Computed values

With r²SCAN on r²SCAN+rVV10 geometries, we obtain for a surface Zr atom (bonded to 7 O; 1.4 Å below the adsorbate-free surface's top heavy atom) beside reacted ClF3 (split into ClF (on O and Zr) and 2 × F (on Zr)) on bare monoclinic ZrO2(-111) (coverage 0.75 per nm²) (remark: other products may be lower) a Bader effective charge of zirconium in the ground state of 2.64 e and a Zr Bader charge (core-hole state, incl. hole charge) of 2.68 e.
Calculations on substitutional Rh on the Hf site (RhHf) in hafnium zirconate (space group Pc) (polar orthorhombic phase, alternating Hf/Zr (001) layers, charge state -3) with r2SCAN meta-GGA yield a Bader charge of one Zr atom 3.0 Å from the defect center of 2.61 e, a Bader charge of one O atom 3.1 Å from the defect center of -1.29 e, a Bader charge of one O atom 3.3 Å from the defect center of -1.25 e, a q_Bader(O) averaged over 2 atoms 3.4 Å from the defect center of -1.35 e, a Bader charge of one Zr atom 3.4 Å from the defect center of 2.64 e and a Bader charge of one O atom 3.6 Å from the defect center of -1.33 e.
Calculations on a Zr atom (bonded to 3 N and 5 C, and to N of the surface) of intact adsorbed ZrCp(NMe2)3 on clean (100) surface of TiN (adsorbed at an areal density of 0.86/nm²) with r²SCAN on r²SCAN+rVV10 geometries yield a Bader effective charge of zirconium in the ground state of 2.16 e, a Zr Bader charge (core-hole state, incl. hole charge) of 1.77 e and an increase in the adsorbate's Bader electron population with the core hole (an overestimate of the charge transfer) of 1.19.